When Ti₂CoIr₂CuAl₂ in P4̄m2 is calculated with r²SCAN, the mean Bader effective charge QB of Ti is 1.50 e, the mean Bader effective charge QB of Co is -0.57 e, the mean Bader effective charge QB of Ir is -2.87 e, the mean Bader effective charge QB of Cu is -0.54 e and the mean Bader effective charge QB of Al is 1.92 e.
We ran r²SCAN on ZrPdGa₂ in P4/mmm and found that its spectral width of the hyperbolic regime is 0.00 eV and its mean imaginary dielectric constant ε₂ due to interband transitions at wavelengths of 800 to 2500 nm is 29.
We ran r2SCAN+rVV10 on C₁₂H₁₆CaK₂N₁₂O₁₆ in C2/m and found that its B0 is 31 GPa.
When TiTaZn₄ in Pmmm is calculated with r²SCAN, the nearest-neighbour spacing d(Zn–Zn) is 2.42 Å, the shortest Ti–Zn bond length is 2.83 Å and the shortest Ta–Zn bond length is 2.84 Å.
When Tl₃InAt₄ in I4/mmm is calculated with r2SCAN+rVV10, the splitting of the top two valence bands is 0.59 eV.
When La₂Rh₃CuSi₄ in P4̄m2 is calculated with r²SCAN, the mean Bader effective charge QB of La is 1.57 e, the mean Bader effective charge QB of Rh is -1.24 e, the mean Bader effective charge QB of Cu is -0.22 e and the mean Bader effective charge QB of Si is 0.20 e.
We ran r2SCAN+rVV10 on Cs2GeTe4 in Pnma and found that its Bader volume averaged over Cs sites is 39.0 Å^3, its Bader volume averaged over Ge sites is 20.2 Å^3 and its Bader volume averaged over Te sites is 44.7 Å^3.
We ran r²SCAN on Pd4PtSn in Cmmm and found that its mean Bader effective charge QB of Pd is -0.13 e, its mean Bader effective charge QB of Pt is -0.51 e and its mean Bader effective charge QB of Sn is 1.04 e.
We ran r²SCAN on HfZr₂ in Cmcm and found that its Bader volume averaged over Hf sites is 26.5 Å^3 and its Bader volume averaged over Zr sites is 21.4 Å^3.
We ran r²SCAN on CaNi₂Al₁₀ in Cmcm and found that its DOS(EF) is 0.40 per eV per atom.
When RuSb₂O₆ in P4₂/mnm is calculated with r²SCAN, the ρλ along the worst axis is 81.5 ×10⁻¹⁶ Ω m² and the degree of spin polarization of the current is 50 %.
When Pr₃Si₆N₁₁ in P4bm is calculated with r²SCAN (remark: 4f levels left out), the calculated smallest valence-to-conduction band separation at the same k-point is 3.35 eV.
We ran r2SCAN+rVV10 on RbAgZrTe₂S in P2₁/m and found that its occupied Te 5s band centre relative to the VBM is -11.33 eV, its Te 5p electron count per atom (filled states) is 4.7, its occupied Te 5p band centre relative to the VBM is -2.71 eV, its S 3p electron count per atom (filled states) is 4.7 and its occupied S 3p band centre relative to the VBM is -3.93 eV.
We ran r²SCAN on Au₄Zn₃In in Pmma and found that its mean Bader effective charge QB of Au is -0.64 e, its mean Bader effective charge QB of Zn is 0.60 e and its mean Bader effective charge QB of In is 0.78 e.
We ran r2SCAN+U on CaCr₃(P₂O₇)₂ in P2₁/c and found that its calculated band gap is 1.7 eV.
When Ba₄LaTa₁₀O₃₀ in Imm2 is calculated with r²SCAN, the shortest Ta–O bond length is 1.94 Å, the shortest La–O bond length is 2.47 Å and the shortest Ba–O bond length is 2.77 Å.
We ran r2SCAN shifted to the HSE06 gap+SOC on Pb(HF)2(AsF6)2 in P-1 and found that its refractive index at 589 nm at 9° to the c axis is 1.46, its refractive index at 589 nm for light polarized at 26° to a is 1.47 and its n(589 nm) at 43° from the b axis is 1.49.
We ran r²SCAN on stannite-type Cu₂ZnSnS₄ and found that its mn* parallel to the (001) plane is 0.13 m_e and its electron m* (∥ c) is 0.14 m_e.
When Ra2MnAs2 in Ibam is calculated with r2SCAN+rVV10 shifted to the HSE06 gap, the calculated absorption onset relative to the band gap is 0.22 eV, the optical absorption edge at 10 μm⁻¹ (direct transitions only) is 1.97 eV, the direct optical absorption coefficient α at λ = 589 nm is 19 per μm and the maximum theoretical PV efficiency for a 0.5-micrometer-thick absorber (direct absorption only) is 27.6 %.
We ran r2SCAN+U on CsMn(PO₄)₂ in C2/m and found that its volume is 15 Å³ per atom.
We ran r²SCAN on Ru₂AlP in Cmcm and found that its ρ is 8.03 g/cm^3.
We ran r2SCAN+rVV10 on LiPF in P3̄m1 and found that its shortest Li–F bond length is 1.87 Å and its nearest-neighbour spacing d(P–P) is 2.23 Å.
When LaMgPd2In4 in Amm2 is calculated with r²SCAN, the unscreened Drude plasma energy is 3.74 eV, the unscreened plasma energy (minimum over polarisation directions) is 3.51 eV, the energy of the lowest plasmon mode is 11.99 eV, the negative of the ratio of the real to the imaginary part of the permittivity at 633 nm is 0.23, the opaque-surface solar absorptance α_sol is 38 % and the daylight transmission at 10 nm thickness is 23 %.
When PdAsS in Pmn2₁ is calculated with r²SCAN, the bare plasma frequency ωpl is 3.99 eV, the root mean square (RMS) electron velocity on the Fermi surface is 4.39 ×10⁵ m/s, the electrical resistivity times electron MFP is 15.3 ×10⁻¹⁶ Ω m², the minimum plasma frequency is 3.68 eV, the maximum plasma energy ħω_p is 4.40 eV and the ρ × λ (best axis) is 12.6 ×10⁻¹⁶ Ω m².
When NaBa3Nd3Si6O20 in Ama2 is calculated with r²SCAN (remark: 4f levels left out), the energy above hull (E_hull) is 1 meV/atom and the ρ is 4.47 g/cm^3.
When Ta₄SnC₂P in P6̄m2 is calculated with r²SCAN, the elastic shear modulus is 105 GPa, the E-modulus is 271 GPa, the Poisson's ratio σ is 0.29, the ρ is 12.8 g/cm^3, the bulk modulus (K) is 211 GPa and the elastic anisotropy index Aᵁ is 0.20.
We ran r2SCAN+rVV10 on Ti₂At₃Cl₃ in P6̄2m and found that its energy above hull (E_hull) is 27 meV/atom, its ρ is 5.11 g/cm^3 and its heat of formation with spin-orbit effects included is -1.249 eV/atom.
When PrPd2Si in Pnma is calculated with r²SCAN, the absorption cross section per particle volume (C_abs/V) for a small sphere immersed in water, 400 to 700 nm is 17 μm²/μm³ and the absorption cross section per particle volume (C_abs/V) for a small sphere immersed in water, 700 to 1350 nm is 4.6 μm²/μm³.
When Y₃Co₂Pd in P4/mmm is calculated with r²SCAN, the ρλ along the worst axis is 20.4 ×10⁻¹⁶ Ω m² and the degree of spin polarization of the current is 65 %.
When CsNa₂BSe₃ in Pmmn is calculated with r2SCAN+rVV10, the Vzz(Cs) is -8.80 ×10²¹ V/m², the (Vxx − Vyy)/Vzz at the Cs site is 0.22, the abs(CQ) for Cs is 0.730 MHz, the max. NQR freq. (Cs) is 0.156 MHz, the Vzz(Na) is 0.66 ×10²¹ V/m² and the (Vxx − Vyy)/Vzz at the Na site is 0.09.
We ran r²SCAN on Ti4Nb4Ru in Fmmm and found that its volume is 17 Å³ per atom.
We ran r²SCAN on CuInS₂ in Pna2₁ and found that its Cu 3d electron count per atom (filled states) is 9.8, its occupied Cu 3d band centre relative to the VBM is -1.71 eV, its In 5s electron count per atom (filled states) is 1.0, its occupied In 5s band centre relative to the VBM is -7.21 eV, its In 5p electron count per atom (filled states) is 1.5 and its S 3p electron count per atom (filled states) is 4.8.